Simulation summary

Formula	System	Functional	Remark	¹¹⁵In NQCC (C_Q) [MHz]
am-In2O3	In atom (bonded to 6 O; 3.51 Å from the defect) at interstitial H (charge +1; as a hydroxyl; nearest metals In at 2.6 Å, In at 2.6 Å, In at 2.9 Å, In at 3.0 Å and In at 3.2 Å)	HSE06 on r2SCAN geometries	such values missed their lab check, which had only other elements; a learned potential made the glass	-142
amorphous InGaZnO4 (cooled at 3 K/ps)	In atom (bonded to 6 O at 2.14 to 2.29 Å), defect-free, quenched sample 8	LAK on r2SCAN geometries	such values missed their lab check, which had only other elements; a learned potential made the glass	134
a-In–Ga–Zn–O with cation ratio In:Ga:Zn = 4:1:1	In atom (bonded to 6 O; 2.43 Å from the defect) at interstitial H (charge -1; as a hydroxyl; nearest metals In at 2.4 Å, Zn at 2.6 Å, In at 2.8 Å, In at 2.8 Å and In at 3.1 Å)	LAK on r2SCAN geometries	such values missed their lab check, which had only other elements; a learned potential made the glass; metals trap two of the electrons, and in HSE06 such forms are almost never as stable as charge +1; includes a lasting rearrangement of the glass	-178
a-In–Ga–Zn–O with cation ratio In:Ga:Zn = 2:1:1	In atom (bonded to 6 O at 2.04 to 2.34 Å), defect-free, quenched sample 4	HSE06 on r2SCAN geometries	such values missed their lab check, which had only other elements; a learned potential made the glass; the sign means little, as η is near 1	164
amorphous In-Zn-O with In:Zn = 5:1	In atom (bonded to 5 O and 1 H; to 5 O without the defect; 2.00 Å from the defect) at an O vacancy holding one H (charge +1; as H on metal; the missing O was bonded to 4 In; nearest metals In at 2.2 Å, In at 2.3 Å, In at 2.5 Å, In at 2.7 Å and Zn at 2.9 Å)	LAK on r2SCAN geometries	such values missed their lab check, which had only other elements; a learned potential made the glass	-61
a-In–Ga–Zn–O with cation ratio In:Ga:Zn = 4:2:3	In atom (bonded to 5 O; to 6 O without the defect; 2.46 Å from the defect) at an O vacancy holding one H (charge +1; as H on metal; the missing O was bonded to 2 In and 2 Ga; nearest metals Ga at 1.8 Å, Ga at 2.1 Å, In at 2.5 Å, In at 2.5 Å and Zn at 3.2 Å)	LAK on r2SCAN geometries	such values missed their lab check, which had only other elements; a learned potential made the glass	-127